Calculated properties

terbium triformate (R3m, rhombohedral) by r2SCAN meta-GGA → bulk modulus K 93 GPa
Y$_6$PtTe$_2$ (P$\bar{6}$2m, hexagonal) by r²SCAN+rVV10 → bulk modulus K 66 GPa
AgSnSe2 (R-3m) by r2SCAN meta-GGA → bulk modulus K 67 GPa
YScGa$_2$ (Amm2, orthorhombic) by r2SCAN meta-GGA → bulk modulus K 76 GPa
EuNi$_9$In$_2$ (P4/mbm, tetragonal) by r2SCAN meta-GGA → bulk modulus K 144 GPa
SrAu$_2$GaAl (P4/nmm, tetragonal) by r2SCAN meta-GGA → bulk modulus K 80 GPa
YNi$_4$Ga$_8$ (I4/mmm, tetragonal) by r2SCAN meta-GGA → bulk modulus K 131 GPa
Sr$_2$Ca$_3$Ga$_4$ (P2$_1$/c, monoclinic) by r2SCAN meta-GGA → bulk modulus K 30 GPa
HfZrMoAu (P4mm, tetragonal) by r2SCAN meta-GGA → bulk modulus K 154 GPa
Ba$_3$Sc$_2$O$_7$ (I4/mmm, tetragonal) by r2SCAN meta-GGA → bulk modulus K 107 GPa
La2Cu3Au2 (C2/m) by r2SCAN meta-GGA → bulk modulus K 79 GPa
YbCr$_2$Si$_2$ (I4/mmm, tetragonal) by r2SCAN meta-GGA → bulk modulus K 88 GPa
Sr$_2$NiCuGe$_4$ (Amm2, orthorhombic) by r2SCAN meta-GGA → bulk modulus K 72 GPa
PdPt4Cu (P4/mmm) by r2SCAN meta-GGA → bulk modulus K 235 GPa
Y$_3$Cu$_2$Al$_4$ (C2/m, monoclinic) by r2SCAN meta-GGA → bulk modulus K 80 GPa
BaAgAu$_2$Si (P4/mmm, tetragonal) by r2SCAN meta-GGA → bulk modulus K 66 GPa